DFT results

* Y2AsN (P4/mmm): r²SCAN (remark: doubtful: the cell and its end members may not have kept one structure) ΔH_mix relative to YN (Fm-3m) and YAs (Fm-3m) 477.6 meV per atom